DFT results

Q: What does DFT-r2SCAN give for AlIn2YN4 in Pmm2?
A: The mean atomic volume is 12 Å3/atom.

Task: estimate the r2SCAN+rVV10 result for WMoHf2O10 in Cm.
Answer: mean atomic volume 13 Å3/atom

Task: estimate the DFT-PBE result for TaSiC2 in P3m1.
Answer: mean atomic volume 12 Å3/atom

Q: What does PET-MAD-S 1.6 (machine-learned potential) give for Cu3Pt in C2/m?
A: The mean atomic volume is 13 Å3/atom.